DFT results

Calculations on monoclinic lithium metaborate with r²SCAN yield an elastic modulus c11 of 189 GPa, an elastic modulus c12 of 69.7 GPa, an elastic modulus c13 of 53.8 GPa, an elastic modulus c22 of 278 GPa, an elastic modulus c23 of 25.3 GPa and an elastic modulus c33 of 43.7 GPa.

With r²SCAN, we obtain for orthorhombic BaCoP (Cmce) an elastic modulus c11 of 89.8 GPa, an elastic modulus c12 of 30.3 GPa, an elastic modulus c13 of 29.4 GPa, an elastic modulus c22 of 159 GPa, an elastic modulus c23 of 56.8 GPa and an elastic modulus c33 of 159 GPa.

Calculations on monoclinic Y2PtAu (P21/m) with r²SCAN yield an elastic modulus c11 of 134 GPa, an elastic modulus c12 of 97.6 GPa, an elastic modulus c13 of 77.0 GPa, an elastic modulus c22 of 138 GPa, an elastic modulus c23 of 81.8 GPa and an elastic modulus c33 of 124 GPa.

Calculations on hexagonal Nb2FeGa3 (P63/mmc) with r²SCAN yield an elastic modulus c11 of 289 GPa, an elastic modulus c12 of 107 GPa, an elastic modulus c13 of 100 GPa, an elastic modulus c33 of 307 GPa and an elastic modulus c44 of 104 GPa.

With r²SCAN, we obtain for triclinic Cu3Nb2O8 (P-1) an elastic modulus c24 of 21.6 GPa, an elastic modulus c25 of -20.8 GPa, an elastic modulus c26 of 20.1 GPa, an elastic modulus c34 of 9.6 GPa, an elastic modulus c35 of -33.4 GPa and an elastic modulus c36 of 8.4 GPa.

With r²SCAN, we obtain for orthorhombic La4Ga3Si (Pmm2) an elastic modulus c44 of 27.4 GPa, an elastic modulus c55 of 20.7 GPa and an elastic modulus c66 of 50.1 GPa.

Calculations on WPd6Au (P4/mmm) with r²SCAN yield an elastic modulus c11 of 281 GPa, an elastic modulus c12 of 164 GPa, an elastic modulus c13 of 160 GPa, an elastic modulus c33 of 268 GPa, an elastic modulus c44 of 91.8 GPa and an elastic modulus c66 of 104 GPa.

Calculations on X1-holmium monosilicate with r²SCAN yield an elastic modulus c46 of -19.2 GPa.

Calculations on orthorhombic ScB12C2 (Imma) with r²SCAN yield an elastic modulus c11 of 564 GPa, an elastic modulus c12 of 54.2 GPa, an elastic modulus c13 of 88.6 GPa, an elastic modulus c22 of 593 GPa, an elastic modulus c23 of 48.7 GPa and an elastic modulus c33 of 670 GPa.

Calculations on monoclinic Ba2Pt6GeSi (C2/m) with r²SCAN yield an elastic modulus c46 of -11.1 GPa.

Calculations on monoclinic SrInGa (C2/m) with r²SCAN yield an elastic modulus c46 of 1.3 GPa.

With r²SCAN, we obtain for monoclinic Sc6Zr2N (C2/c) an elastic modulus c11 of 146 GPa, an elastic modulus c12 of 34.2 GPa, an elastic modulus c13 of 36.0 GPa, an elastic modulus c22 of 137 GPa, an elastic modulus c23 of 54.0 GPa and an elastic modulus c33 of 147 GPa.

With r²SCAN, we obtain for orthorhombic Fe2Co3Ni (Cmmm) an elastic modulus c44 of 157 GPa, an elastic modulus c55 of 157 GPa and an elastic modulus c66 of 49.6 GPa.

With r²SCAN, we obtain for rhombohedral Ir3Al4 (R-3m) an elastic modulus c11 of 345 GPa, an elastic modulus c12 of 137 GPa, an elastic modulus c13 of 132 GPa, an elastic modulus c33 of 317 GPa, an elastic modulus c44 of 70.7 GPa and an elastic modulus c14 of 0.4 GPa.

Calculations on Mn2Pd3Pt4 (C2/m) with r²SCAN yield an elastic modulus c44 of 105 GPa, an elastic modulus c55 of 67.4 GPa, an elastic modulus c66 of 91.1 GPa, an elastic modulus c15 of 23.8 GPa, an elastic modulus c25 of 3.7 GPa and an elastic modulus c35 of -21.8 GPa.

With r²SCAN, we obtain for tetragonal ZrCuGeP (P4/nmm) an elastic modulus c11 of 270 GPa, an elastic modulus c12 of 77.2 GPa, an elastic modulus c13 of 84.3 GPa, an elastic modulus c33 of 216 GPa, an elastic modulus c44 of 86.8 GPa and an elastic modulus c66 of 109 GPa.

With r2SCAN+rVV10, we obtain for triclinic GaSe2 (P-1) an elastic modulus c44 of 14.9 GPa, an elastic modulus c55 of 14.2 GPa, an elastic modulus c66 of 8.3 GPa, an elastic modulus c14 of 0.0 GPa, an elastic modulus c15 of -3.9 GPa and an elastic modulus c16 of 0.2 GPa.

With r²SCAN, we obtain for FeNi3 (Imm2) an elastic modulus c44 of 70.0 GPa, an elastic modulus c55 of 80.9 GPa and an elastic modulus c66 of 67.0 GPa.

With r²SCAN, we obtain for orthorhombic Ti3SiC (Pnma) an elastic modulus c11 of 275 GPa, an elastic modulus c12 of 127 GPa, an elastic modulus c13 of 81.3 GPa, an elastic modulus c22 of 275 GPa, an elastic modulus c23 of 110 GPa and an elastic modulus c33 of 334 GPa.

With r²SCAN, we obtain for hexagonal YTc2 (P63/mmc) an elastic modulus c11 of 189 GPa, an elastic modulus c12 of 188 GPa, an elastic modulus c13 of 145 GPa, an elastic modulus c33 of 235 GPa and an elastic modulus c44 of 5.0 GPa.

Calculations on TmPd2In (Fm-3m) with r²SCAN yield an elastic modulus c11 of 157 GPa, an elastic modulus c12 of 103 GPa and an elastic modulus c44 of 52.5 GPa.

Calculations on Y3In5 (Cmcm) with r²SCAN yield an elastic modulus c11 of 107 GPa, an elastic modulus c12 of 47.9 GPa, an elastic modulus c13 of 43.5 GPa, an elastic modulus c22 of 106 GPa, an elastic modulus c23 of 32.8 GPa and an elastic modulus c33 of 108 GPa.

Calculations on monoclinic SiCH2Cl3 (P21/c) with r2SCAN+rVV10 yield an elastic modulus c44 of 8.6 GPa, an elastic modulus c55 of 3.5 GPa, an elastic modulus c66 of 3.6 GPa, an elastic modulus c15 of -0.6 GPa, an elastic modulus c25 of 0.4 GPa and an elastic modulus c35 of 0.0 GPa.

With r²SCAN, we obtain for monoclinic BaB4O6F2 (P21/c) an elastic modulus c44 of 12.1 GPa, an elastic modulus c55 of 72.6 GPa, an elastic modulus c66 of 10.0 GPa, an elastic modulus c15 of 13.0 GPa, an elastic modulus c25 of 2.9 GPa and an elastic modulus c35 of 23.9 GPa.